[r2SCAN] IrSn4 [P3121], dilute Al solute (remark: it replaces Sn): enthalpy of solution at saturation = 0.80 eV, solute-induced volume change = -5.9 Å³ per solute atom
[r2SCAN] BaNi2Si [Pmmn, No. 59], dilute P impurity (remark: it replaces Si): enthalpy of solution at saturation = 0.59 eV, solute-induced volume change = -3.0 Å³ per solute atom
[r2SCAN] alpha-MoSi2, dilute La impurity (remark: it replaces Si): enthalpy of solution at saturation = 5.44 eV, solute-induced volume change = 18.7 Å³ per solute atom
[r2SCAN] Ti2GeSi3 [C2221, No. 20], dilute Sb impurity (remark: it replaces Ge): enthalpy of solution at saturation = 0.72 eV, solute-induced volume change = 7.2 Å³ per solute atom
[r2SCAN] L10 MnAl, dilute Ga impurity (remark: it replaces Al): enthalpy of solution at saturation = 0.01 eV, solute-induced volume change = 0.3 Å³ per solute atom
[r2SCAN] Mn3IrGe [P213], dilute As solute (remark: it replaces Ge): enthalpy of solution at saturation = 0.83 eV, solute-induced volume change = 0.4 Å³ per solute atom
[r2SCAN] Zr2Fe3Si [P63/mmc, No. 194], dilute Sr impurity (remark: it replaces Zr): enthalpy of solution at saturation = 3.09 eV, solute-induced volume change = 8.4 Å³ per solute atom, magnetic moment of the solute atom = -0.2 μ_B
[r2SCAN] BiTi8O7 [Cmmm, No. 65], dilute S impurity (remark: it replaces O): enthalpy of solution at saturation = 1.14 eV, solute-induced volume change = 8.5 Å³ per solute atom